Simulation summary

At the HSE06 hybrid DFT level, Mg on Ga's site next to Mn on Ga's site in wurtzite GaN [P63mc] (charge +1, spin 1, about Cs symmetry, nucleus: Ga with 4 N at 1.93 to 2.02 Å, 3.2 Å from the atom with the most spin, mean of 2 alike) shows a quadrupole coupling eQVzz/h of ⁶⁹Ga of 27.0 MHz, a field-gradient asymmetry η of 0.20, a net spin on the atom (in its Voronoi cell) of 0.009 electrons, a net s spin on the atom (in its PAW sphere) of 0.003 electrons and a net p spin on the atom (in its PAW sphere) of 0.006 electrons.